Computed values

compound  space group  system  method  remark  result
InBiSe2  R3m  -  r²SCAN  -  bulk modulus B 24 GPa
KNa2Ag3SbP  R3m  -  WC  doubtful: it includes the strain energy of another functional's geometry  E_form -0.29 eV atom⁻¹
tetragonal strontium titanium oxide  -  [110], [001] shear strain component = +2.4%  rigid-ion Morse (force field)  doubtful: the result may have an error that comes from the set-up or the analysis  lowest ω_opt(Γ) (< 0 if imaginary) 160.6 cm-1
OsGaOCl4  C2/m  -  HSE06  -  electronic DOS in a window of about ±0.2 eV centered on the Fermi energy 0.272 states/eV per atom
W3TiCN3  P4mm  -  BEEF-vdW  -  electronic DOS in a window of about ±0.2 eV centered on the Fermi energy 0.459 states/eV per atom
CdHg5S2Se4  P1  +0.5% biaxial strain in the (001) plane  r²SCAN  -  strain energy 0.311 meV per atom; mean in-plane stress σ∥ (positive = tensile) 0.351 GPa
HfTaAl4  F-43m  -  PBEsol  -  resistivity ρ at 300 K 20.0 μΩ·cm
potassium metagallate  P6_3/mmc  -  r²SCAN+D3(BJ)-ATM  -  electron band mass 0.35 m₀
RbNaCdO2  C2/m  -  MACE-MPA-0 (machine-learned potential)  -  E_form -1.25 eV atom⁻¹
LaAgO2  P6_3/mmc  -  HSE06  -  calculated bandgap energy 4.24 eV
NbNi2Si2  I4/mmm  at the lattice parameters of ZrNi2Si2  HSEsol  -  lowest ω_opt(Γ) (< 0 if imaginary) 106.4 cm-1
WTaRu6  P-6m2  -  PBEsol  -  lowest ω_opt(Γ) (< 0 if imaginary) 40.47 cm-1
Ti3Nb3Si4  Amm2  -  PBEsol  -  electronic DOS in a window of about ±0.2 eV centered on the Fermi energy 0.398 states/eV per atom; GH 114.7 GPa; Young's modulus (Voigt–Reuss–Hill average) 283.6 GPa; isotropic Poisson ratio (VRH) 0.236; polycrystalline longitudinal elastic wave velocity vl 7.538 km s⁻¹; shear sound speed (polycrystalline) 4.430 km s⁻¹
NbRhAl2  P4/mmm  -  PBEsol  -  lowest ω_opt(Γ) (< 0 if imaginary) 143.0 cm-1; phonon-limited in-plane resistivity ρab at room temperature 10.81 μΩ·cm; phonon resistivity ρph parallel to c at room temperature 15.96 μΩ·cm; electron-phonon interaction constant lambda 0.251; electron mean free path (EMFP) at room temperature 13.04 nm
Ti6AlSi  P-6m2  -  OFR2  doubtful: it includes the strain energy of another functional's geometry  E_form -0.37 eV atom⁻¹
Sb2Al3P5  I-4m2  external pressure of 3 GPa  r²SCAN  -  electronic DOS in a window of about ±0.2 eV centered on the Fermi energy 0.143 states/eV per atom